Computed values

PBEsol run on CsCrTe2 (space group #166), (11-20) slab, thickness t = 6.2 Å finished: largest spin moment on one atom = 3.280 μB
TM run on Zr3AlC2 MAX phase, S dopant on a C site (S_C), substitution level 1/12 finished: density of states within about 0.4 eV of the Fermi level = 0.311 states/eV per atom
r2SCAN+SOC run on TiNb7 (space group #139), W dopant on a Nb site (W_Nb) (site 1 of 3), substitution level 1/28 finished: density of states within about 0.4 eV of the Fermi level = 1.428 states/eV per atom
GAM run on chalcopyrite zinc tin diphosphide, Re dopant on a Zn site (Re_Zn), substitution level 1/8 (remark: doubtful) finished: net spin moment of the cell = 0.251 μB, largest spin moment on one atom = 0.088 μB
WC run on Hf4RhCu (space group P4/mmm), (101) surface, 12.2 Å film finished: work function = 2.9 eV
vdW-DF3-opt1 run on Au3In5Sn (space group #44), (100) slab, thickness t = 9.2 Å finished: calculated band gap = 0.0 eV
r2SCAN run on Rb2CdZnF6 (space group Fm-3m), In substituting for Cd, 1 in 4 finished: reflectance at 589 nm = 3.857 %, refractive index at 589 nm = 1.465, extinction coefficient at 589 nm = 0.137, refractive index at 193 nm = 1.719, extinction coefficient at 193 nm = 0.126
optB88-vdW run on HgGaTeI (space group #156) finished: hole mass (harmonic mean over directions) = 0.322 m_e
PBEsol run on Hf3Cr3AsP2 (space group #189) finished: density of states within about 0.4 eV of the Fermi level = 0.684 states/eV per atom, energy of mixing from HfCrP and HfCrAs in the P-62m structure = 30.58 meV/atom
HSE06 run on Zr4PtCu (space group #123), neutral Pt-on-Zr antisite (Pt_Zr) (14-fold site), 24-atom supercell finished: density of states within about 0.4 eV of the Fermi level = 0.609 states/eV per atom
PBEsol run on Ti2RuNiGe2 (space group #31), (100) slab, thickness t = 3.8 Å finished: work function = 4.6 eV
PBEsol run on Ti3Si5C8 (space group #156) finished: elastic constant C13 = 105.9 GPa, elastic constant C33 = 366.1 GPa, elastic constant C44 = 40.39 GPa, Poisson's ratio (Hill average) = 0.317